Simulation summary

- gaseous NHBr2, name: dibromoamine: G0W0@ωB97X-D3(BJ)//ωB97X-D3(BJ) (remark: not checked against measurements) E_B of occupied level 8 (numbered from the HOMO, degenerate levels grouped) 23.0 eV, E_B of occupied level 9 (numbered from the HOMO, degenerate levels grouped) 25.0 eV, E_B of occupied level 10 (numbered from the HOMO, degenerate levels grouped) 29.1 eV
- the reaction CH3CH2CH2* → CH3CHCH2* + H* on Sc/Si-terminated ScSi(010) (axes c < a < b): optB88-vdW//rev-vdW-DF2 (remark: not checked against measurements) surface reaction energy ΔE, each adsorbate in its own cell 0.39 eV
- Ga2O3 in the amorphous phase, O atom (bonded to 3 Ga at 1.85 to 1.89 Å) (the higher in coupling of 2 such), defect-free, quenched sample 7: r2SCAN with semicore states (remark: such values missed their lab check; a learned potential made the glass) C_Q (e²qQ/h) of ¹⁷O 5.72 MHz
- amorphous GaZnO_x (Ga/Zn = 1/5), O atom (neighbours Ga at 1.84 Å (which has 4 O), Zn at 2.03 Å (4 O), Zn at 2.09 Å (4 O), Zn at 2.17 Å (3 O); 2.99 Å from the defect) at an O vacancy holding one H (charge +1; as H on metal; the missing O was bonded to 1 Ga and 2 Zn; nearest metals Zn at 1.7 Å, Zn at 1.8 Å, Ga at 2.9 Å, Zn at 3.0 Å and Zn at 3.5 Å): HSE06 ΔSCF on r2SCAN geometries (remark: not checked against measurements; a learned potential made the glass; without the cell's charged background, about 0.2 eV higher per unit of positive charge) O 1s BE shift vs. mean O BE of the defect-free film 0.00 eV
- P adatom on Pt(100): transition-state theory on r2SCAN+rVV10 (remark: this method missed its lab check on barriers) hopping rate per path in the easiest direction at 25 °C 2.9e-11 s⁻¹, hopping rate per path in the easiest direction at 100 °C 1.4e-06 s⁻¹, hopping rate per path in the easiest direction at 250 °C 0.29 s⁻¹, hopping rate per path in the easiest direction at 400 °C 260 s⁻¹
- amorphous In-Zn oxide (In:Zn = 2:1), In atom (bonded to 5 O at 2.05 to 2.28 Å), defect-free, quenched sample 4: r2SCAN with semicore states (remark: such values missed their lab check, which had only other elements; a learned potential made the glass) quadrupole coupling constant C_Q of ¹¹⁵In 305 MHz
- alpha-aluminum(III) oxide (space group R-3c, #167), interstitial nickel (Ni_i), charge -1, spin 1/2, about C1 symmetry, nucleus: O with 4 Al at 1.79 to 2.15 Å, 2.72 Å from the atom with the most spin: PBEsol on HSE06 geometries (remark: this charge is never the stable one) isotropic part of the ¹⁷O hyperfine tensor -62.8 MHz, ¹⁷O anisotropic HFCC A_aniso (A∥ = A_iso + 2A_aniso) -2.38 MHz, oxygen-17 quadrupole coupling constant (QCC) 1.56 MHz, net unpaired spin inside the atomic Voronoi polyhedron 0.023 electrons
- hexagonal Ti2AlC (space group P63/mmc, #194), interstitial nitrogen diffusion, at the highest saddle for diffusion within the (001) plane, N next to 1 Al and 2 Ti: DFT (r2SCAN) (remark: rough, from a coarse k-mesh) relaxation volume ΔV_rel 3.5 Å^3
- Zr substituting for one Ru atom at a depth of 0.3 Å in Ru(10-11): BEEF-vdW on rescaled rev-vdW-DF2 geometries (remark: the same calculation in rev-vdW-DF2 missed its lab check on pure metals) substitution energy of Zr for Ru relative to bulk Zr and bulk Ru -1.37 eV, solute segregation energy (zero at the corresponding site 4.4 Å deep, negative where this site is more stable) -0.87 eV
- GeCl4 adsorbed on bare monoclinic ZrO2(-111), coverage 0.75 per nm², intact: r2SCAN+rVV10 (remark: not checked against measurements; at best metastable, as a reacted form is lower in r2SCAN+rVV10) ΔE_ads (negative means binding) -1.77 eV
- amorphous InGaO_x (In/Ga = 1/1), O atom (neighbours Ga at 1.85 Å (which has 4 O), In at 2.10 Å (5 O), In at 2.18 Å (6 O); 3.98 Å from the defect) at an O vacancy (charge +2; the missing O was bonded to 3 Ga; nearest metals Ga at 2.0 Å, Ga at 2.2 Å, Ga at 2.3 Å, Ga at 3.2 Å and In at 3.5 Å): r2SCAN with half a core hole (remark: such values missed their lab check; a learned potential made the glass) O K-edge XAS onset shift vs. the same atom in the defect-free structure 0.30 eV, O K-edge XANES centroid shift (same atom, with defect minus without) -0.05 eV
- gas-phase dissociative electron attachment e⁻ + InCl2(hmds) → InCl(hmds)⁻ + Cl, hmds: bis(trimethylsilyl)amido: ωB97M-V//ωB97X-D3(BJ) (remark: not checked against measurements) thermochemical threshold at 0 K 0.94 eV
- interstitial-type O defect near the interface of a monoclinic HfO2(001) layer on non-crystalline SiO2, 2.1 Å into the monoclinic HfO2 from interface 1, bonded to 1 O at charge +2, bonded to 1 Hf + 2 Si at charge -2, Fermi level at the VBM of monoclinic HfO2, against O2 molecules: HISS (remark: one site in one model; its depth differs with its charge; not checked against measurements) formation energy (q = +1) -1.00 eV
- interstitial H in a non-crystalline In-Si-Zn mixed oxide (In:Si:Zn = 3:1:2 by moles of metal), 145-atom sample no. 5: hybrid DFT (HSE06) (remark: a learned potential made the glass; the activation energy is too high, to judge by measurements on In-Ga-Zn oxides) activation energy for long-range migration out of the deepest trap site, charge +1 1.30 eV
- hydroxylated (101) face of α-cristobalite SiO2 with 4.9 OH nm⁻² present as single silanols, band of the antisymmetric C-H stretch of CH3 bonded to O (2 modes per cell) at the reacting site after the step O-H* + SiMe3(OMe) → O-SiMe2(OMe)* + CH4, 1.6 nm² cell: r2SCAN+rVV10 (remark: not checked against measurements; the product may have lower forms) infrared intensity per cell for polarization perpendicular to the surface 6.2 km/mol
- amorphous InGaZnO_x (In/Ga/Zn molar ratio 4/1/1), In atom (bonded to 5 O; to 6 O without the defect; 2.55 Å from the defect) at an O vacancy with one H 2.6 Å away (charge -1; as H on metal; the missing O was bonded to 3 In and 1 Zn; the metals nearest to the vacant site are Ga at 1.7 Å, In at 1.7 Å, In at 2.5 Å, In at 2.9 Å and Zn at 3.2 Å): DFT (r2SCAN) (remark: not checked against measurements; a learned potential made the glass; metals trap two of the electrons, and in HSE06 such forms are almost never as stable as charge +1; without the cell's charged background, about 0.2 eV higher per unit of positive charge; with the core hole its sign may differ) initial-state In 1s core-level binding energy shift relative to the In average in the defect-free film 0.33 eV, In 1s BE shift (initial state only, same atom, defective minus pristine) 0.50 eV
- Nb2O5 glass, one Kr atom, at one cell's lowest site, centred 2.71 Å from the nearest atom of the undisturbed glass, closest contact Kr to O 2.90 Å: PBE0-D3(BJ) on r2SCAN+rVV10 geometries (remark: not checked against measurements; a learned potential made the glass) insertion energy (from the gas phase, negative when bound) 0.39 eV
- H-passivated 4H-SiC(0001) with one H per top-layer Si atom, band of the antisymmetric N-C stretch of CH3 bonded to N (mixed with the rock of CH3 bonded to N; 2 modes per cell) at the reacting site after the step Si-H* + Hf(NMe2)4 → Si-Hf(NMe2)3* + HNMe2, 1.0 nm² cell: DFT-PBEsol (remark: not checked against measurements; the product may have lower forms; rough, from few k-points) in-plane IR intensity per cell (x + y) 140 km/mol
- the reaction SiH3Cl* → SiH2Cl* + H* on Si-terminated TaSi2(10-12) precovered with 7.9 CH3 per nm², 1.53 nm² cell: optB88-vdW//rev-vdW-DF2 (remark: the same calculation in rev-vdW-DF2 missed its lab check on clean surfaces' barriers; the surface itself rearranges; an adsorbed state may be short-lived; it may split as it lands; the layer has a lower arrangement that the search missed) E_a from the adsorbed reactant 0.09 eV
- CH3I on a tetragonal MoSi2(110) surface terminated by both Mo and Si atoms: rev-vdW-DF2 (remark: this method missed its lab check) binding energy to the surface (negative if bound) -1.04 eV, formation energy E_f with respect to gaseous CH4, HI and H2 -0.39 eV
- AlN(0001) with NH2 on three in four of the top Al atoms and NH3 on the rest, one impact of a neutral 25 eV Ar atom, incident along the normal, on a line that passes 0.88 Å from H 0.5 Å above the top and 0.77 Å from H 0.3 Å above the top, slab at 0 K: r2SCAN molecular dynamics (remark: one trajectory, not a mean) largest depth attained by Ar along the inward normal from the uppermost host atom (negative above it) -0.75 Å, nearest approach of the impinging particle to any aluminum atom 3.11 Å, nearest approach of the impinging particle to any hydrogen atom 1.65 Å, nearest approach of the impinging particle to any nitrogen atom 1.73 Å
- ferroelectric LiNbO3 (space group R3c), Mn on Li's site, in the growth that favours it most, with chemical potentials relative to the elements of -0.5 eV for Mn and -1.75 eV for Li: r2SCAN with HSE06 band edges (remark: not checked against measurements) formation energy at the VBM for charge state -2 10.48 eV, formation energy with the Fermi level at midgap -2.01 eV
- decomposition of surface-bound RhCl3 to surface-bound RhCl2 and Cl on Rh(111) with 23.8 coadsorbed B atoms per nm², 1.01 nm² cell: harmonic transition-state theory on optB88-vdW//rev-vdW-DF2 (remark: the same calculation in rev-vdW-DF2 missed its lab check on clean surfaces' barriers; the layer has a lower arrangement that the search missed; the saddle has no imaginary mode on a rigid slab; the surface itself rearranges; counts from the reactant's rearranged layer; the saddle is mainly another motion than the bond's breaking; may be too fast, as any rise to the separated fragments isn't counted) log10 of the fraction of gas-phase collisions with the surface that lead to reaction at 300 °C 0.0
- twin boundary on the (11-27) plane of WC-type TaN: r2SCAN + Landauer transport (remark: this method missed its lab check on pure metals' clean boundaries; sensitive to the cell, as the crystal has few channels) resistance–area product (RA) 84.3 fΩ m², electron reflection coefficient R (mean) 67.2 %, area-normalised Landauer conductance, G/A 0.007969 ×10¹⁵ S/m²
- cubic yttrium sesquioxide, fluorine–fluorine complex (F_O–F_O), charge +1, spin 1/2, about C1 symmetry, nucleus: Y with 6 O at 2.28 to 2.33 Å, 3.89 Å from the atom with the most spin: DD-PBE0 on HSE06 geometries (remark: this charge is never the stable one) net unpaired spin inside the atomic Voronoi polyhedron 0.089 electrons
- isolated Re adatom on the bare GaAs(110) surface, unreacted with the surface: rev-vdW-DF2 (remark: the same calculation in r2SCAN+rVV10 missed its lab check) adsorption energy relative to the isolated gas-phase atom (positive = exothermic) 4.00 eV
- beta-trisilicon tetranitride, technetium replacing silicon (Tc_Si), net spin 1 μB at charge +2 and 2 μB at charge +1: DD-r2SCAN configuration-coordinate difference ΔQ between the q = +2 and q = +1 equilibrium geometries 1.40 amu^½ Å, max. atomic displacement, +2/+1 0.10 Å
- H interstitial in amorphous In-W-O (In:W = 5:1), 165-atom sample no. 6: r2SCAN + transition-state theory (remark: a learned potential made the glass; the activation energy is too high, to judge by measurements on In-Ga-Zn oxides) log₁₀(D / cm² s⁻¹) in charge state +1 at 100 °C -17.5, log₁₀(D / cm² s⁻¹) in charge state +1 at 200 °C -13.9, log₁₀(D / cm² s⁻¹) in charge state +1 at 300 °C -11.6, log₁₀(D / cm² s⁻¹) in charge state +1 at 400 °C -9.9
- gas-phase dissociation CoCp(PF3) → Co(PF3) + Cp: ωB97M-V//ωB97X-D3(BJ) (remark: not checked against measurements; spin-contaminated) bond dissociation energy (BDE) at 0 K 4.00 eV
- HCHO* → HCO* + H* on Mo(110) already carrying 3.6 × 10¹⁴ PF3/cm², 1.12 nm² cell: harmonic transition-state theory on RPBE//rev-vdW-DF2 log10 of the forward rate constant in s⁻¹ at 200 °C 10.8, log10 of the forward rate constant in s⁻¹ at 300 °C 11.3, log10 of the forward rate constant in s⁻¹ at 400 °C 11.6, log10 of the reverse reaction rate per site in s⁻¹ at unit coverages and 300 °C 6.4
- diamond cubic elemental silicon, tellurium–germanium complex (Te_Si–Ge_Si), charge +1, spin 1/2, about C3v symmetry, nucleus: Si with 4 Si at 2.35 to 2.36 Å, 5.73 Å from the atom with the most spin, mean of 3 alike: DD-PBE0 on HSE06 geometries (remark: probably depends on the cell's size; sensitive to the k-mesh) net unpaired spin inside the atomic Voronoi polyhedron 0.005 electrons
- gaseous Fe(CO)3(thf), name: tricarbonyl(tetrahydrofuran)iron: B2GP-PLYP-D3(BJ)//ωB97X-D3(BJ) (remark: not checked against measurements; spin-contaminated; a ground state's spin is unsure) AIE 5.97 eV